| formula | symmetry | case | theory | result |
|---|---|---|---|---|
| monoclinic cobalt diantimonide | - | - | r²SCAN | density of states within about 0.4 eV of the Fermi level 0.201 states/eV per atom |
| chromium disulfide | - | two-dimensional crystal | HSEsol | electron affinity 4.94 eV |
| Mg2PtGa | F-43m | - | SevenNet-0 (machine-learned potential) | formation energy -0.54 eV per atom |
| VMo₂S₆ | - | two-dimensional crystal | GGA-PBEsol | magnetic moment 0.03 μB per atom |
| rhombohedral ZrTa₆C₇ | R3̄m | at 4 GPa | GGA-PBEsol | change in volume -1.182 % |
| monoclinic ordered Mg₀.₅Zn₀.₅SnO₃ | Cm | - | MACE-MPA-0 (machine-learned potential) | shear modulus (Hill average) 29.06 GPa; Young's modulus (Hill average) 70.98 GPa; Poisson's ratio (Hill average) 0.221; longitudinal speed of sound in a polycrystal 3.850 km/s; transverse speed of sound in a polycrystal 2.303 km/s; elastic Debye temperature 324.2 K |
| trigonal TiWS₃Se | P3m1 | - | optB88-vdW | density of states within about 0.4 eV of the Fermi level 0.275 states/eV per atom |
| SnSi3 | Fmm2 | +5.4% shear strain between [100] and [001] | GGA-PBE | energy relative to the unstrained cell 8.768 meV/atom; shear stress 2.052 GPa |